Calculated properties

At the B3LYP-D4/C-PCM with no outer waters level, [La(HO₂)₂(OH)(H₂O)₃](aq) (roughly dodecahedral, singlet, ligand bound by 2 O and 2 OH, protonated at coordinated O ×2; ligand, in any protonation state: peroxide) shows a r(O–H) for the most positive H of 0.971 Å, a ZPE of 298.2 kJ/mol and a coordination number of La of 8.